Computed values

CsRbSn2O3 in R-3m, -2.4% biaxial strain in the (10-10) plane / r²SCAN+D3(BJ) / energy difference ΔE with respect to the unstrained lattice 5.753 meV/atom / average in-plane stress (tensile positive) -1.643 GPa
Tl2CdZnF6 in P4/mmm, +2.4% biaxial strain in the (001) plane / DFT-LDA / energy difference ΔE with respect to the unstrained lattice 6.938 meV/atom / average in-plane stress (tensile positive) 3.395 GPa
MoPt2 in Immm, -3% uniaxial strain along [010], other dimensions held / MEAM (force field) / energy difference ΔE with respect to the unstrained lattice 15.30 meV/atom / uniaxial tensile stress (negative in compression) -11.44 GPa
AlBAs2 in P-4m2, (001) plane strained biaxially by +0.5% / r2SCAN meta-GGA / energy difference ΔE with respect to the unstrained lattice 0.501 meV/atom / average in-plane stress (tensile positive) 0.897 GPa
ordered Hg0.5Mg0.5Se in Pmc2_1, (001) plane strained biaxially by +1.2% / vdW-DF3-opt1 / energy difference ΔE with respect to the unstrained lattice 1.828 meV/atom / average in-plane stress (tensile positive) 0.899 GPa
GaAl2BP4 in R3m, (0001) plane strained biaxially by +1.2% / GFN1-xTB (tight binding) / energy difference ΔE with respect to the unstrained lattice 2.931 meV/atom / average in-plane stress (tensile positive) 1.979 GPa
bismuth oxysulphide in Pnnm, uniaxial strain ε = +0.5% along [001] / r2SCAN meta-GGA / energy difference ΔE with respect to the unstrained lattice 0.189 meV/atom / uniaxial tensile stress (negative in compression) 0.659 GPa
Cs2PoI6 in I4/m, (001) plane strained biaxially by +1.5% / BLYP+D3 (remark: doubtful) / energy difference ΔE with respect to the unstrained lattice 1.635 meV/atom / average in-plane stress (tensile positive) 0.333 GPa
GaAl6P4As3 in R3m, (11-20) plane strained biaxially by -2% / PET-OMat-S (machine-learned potential) / energy difference ΔE with respect to the unstrained lattice 8.966 meV/atom / average in-plane stress (tensile positive) -3.263 GPa
ordered Hg0.2Zn0.8Se0.4Te0.6 in R3m, uniaxial strain ε = -2.4% along [11-20] / r2SCAN meta-GGA / energy difference ΔE with respect to the unstrained lattice 3.143 meV/atom / uniaxial tensile stress (negative in compression) -1.546 GPa
ordered Ga0.5Al0.5P in P-4m2, (001) in-plane biaxial strain of +1%, no out-of-plane cell relaxation / r2SCAN meta-GGA / energy difference ΔE with respect to the unstrained lattice 2.428 meV/atom / average in-plane stress (tensile positive) 1.980 GPa
ZrSi2C3 in Imm2, +3% uniaxial strain along [010], other dimensions held / DFT (PBEsol) / energy difference ΔE with respect to the unstrained lattice 11.00 meV/atom / uniaxial tensile stress (negative in compression) 9.523 GPa
Ag4Cl3Br in I-42m, -0.75% uniaxial strain along [001] / DFT (PBEsol) / energy difference ΔE with respect to the unstrained lattice 0.018 meV/atom / uniaxial tensile stress (negative in compression) -0.028 GPa
ordered Mg0.5Zn0.5O in P-4m2, (001) plane strained biaxially by -3% / PET-OMat-S (machine-learned potential) / energy difference ΔE with respect to the unstrained lattice 8.653 meV/atom / average in-plane stress (tensile positive) -3.881 GPa
K2TlVSe4 in I-42m, uniaxial strain ε = +2% along [001] / DFT (PBEsol) / energy difference ΔE with respect to the unstrained lattice 1.953 meV/atom / uniaxial tensile stress (negative in compression) 1.050 GPa
Ge2S3Se in Pm, +2% biaxial strain in the (100) plane, other dimensions held / r²SCAN+rVV10 / energy difference ΔE with respect to the unstrained lattice 9.927 meV/atom / average in-plane stress (tensile positive) 3.671 GPa
ordered Ga0.25Al0.75As0.5Sb0.5 in P3m1, [0001]–[11-20] shear strain: +1.12% / DFT (PBEsol) / energy difference ΔE with respect to the unstrained lattice 0.258 meV/atom / τ 0.287 GPa
ordered PbS0.4Se0.4Te0.2 in R3m, uniaxial strain ε = -2% along [0001] / DFT (PBEsol) / energy difference ΔE with respect to the unstrained lattice 1.630 meV/atom / uniaxial tensile stress (negative in compression) -0.907 GPa
TaMo8 in I4/mmm, [001]–[100] shear strain: +1.5% / EAM (force field) / energy difference ΔE with respect to the unstrained lattice 1.228 meV/atom / τ 1.658 GPa
elemental silicon in Ia-3, (001) in-plane biaxial strain of -3%, no out-of-plane cell relaxation / DFT (PBEsol) / energy difference ΔE with respect to the unstrained lattice 23.66 meV/atom / average in-plane stress (tensile positive) -7.611 GPa
hafnium(IV) oxide in P4_2/nmc, (110) plane strained biaxially by -3% / PET-OMAD-S (machine-learned potential) / energy difference ΔE with respect to the unstrained lattice 28.23 meV/atom / average in-plane stress (tensile positive) -15.23 GPa
ordered Zr1.5Ti1.5Te2 in Amm2, uniaxial strain ε = +1% along [100] / r²SCAN+D3(BJ) / energy difference ΔE with respect to the unstrained lattice 1.378 meV/atom / uniaxial tensile stress (negative in compression) 1.824 GPa
ordered Sn0.5Ge0.5S0.25Se0.75 in Pm, (001) plane strained biaxially by +2% / r²SCAN+rVV10 / energy difference ΔE with respect to the unstrained lattice 4.797 meV/atom / average in-plane stress (tensile positive) 1.482 GPa
indium(II) sulfide in Pnnm, (001) plane strained biaxially by -1.6% / r2SCAN meta-GGA / energy difference ΔE with respect to the unstrained lattice 3.835 meV/atom / average in-plane stress (tensile positive) -1.569 GPa
ordered Ba0.25Sr0.5Ca0.25Se in Cmmm, (010) plane strained biaxially by -1.5% / DFT-LDA / energy difference ΔE with respect to the unstrained lattice 5.955 meV/atom / average in-plane stress (tensile positive) -2.116 GPa
ordered CdS0.2Se0.2Te0.6 in R3m, uniaxial strain ε = +1.6% along [0001] / PET-OMAD-S (machine-learned potential) / energy difference ΔE with respect to the unstrained lattice 1.386 meV/atom / uniaxial tensile stress (negative in compression) 0.903 GPa
Ti4Ta4SiGe3 in Amm2, -2.4% biaxial strain in the (100) plane / MACE-MPA-0 (machine-learned potential) / energy difference ΔE with respect to the unstrained lattice 24.01 meV/atom / average in-plane stress (tensile positive) -9.806 GPa
Al2Se5 in I4/m, uniaxial strain ε = +1% along [100] / AM05 / energy difference ΔE with respect to the unstrained lattice 0.243 meV/atom / uniaxial tensile stress (negative in compression) 0.413 GPa
periclase (magnesium monoxide), uniaxial strain ∥ [111]: +2.25%, transverse dimensions constant / optPBE-vdW / energy difference ΔE with respect to the unstrained lattice 4.936 meV/atom / uniaxial tensile stress (negative in compression) 7.664 GPa
Ge3Si2C in I-4m2, +1% biaxial strain in the (001) plane / PET-MAD-S 1.6 (machine-learned potential) / energy difference ΔE with respect to the unstrained lattice 1.881 meV/atom / average in-plane stress (tensile positive) 1.656 GPa
Si4C3Ge in P-43m, (001) plane strained biaxially by -1.5% / MS-PBEl / energy difference ΔE with respect to the unstrained lattice 5.599 meV/atom / average in-plane stress (tensile positive) -4.665 GPa
antiperovskite Sr3PbO in Pm-3m, -1% biaxial strain in the (110) plane / r²SCAN+rVV10 / energy difference ΔE with respect to the unstrained lattice 1.887 meV/atom / average in-plane stress (tensile positive) -1.151 GPa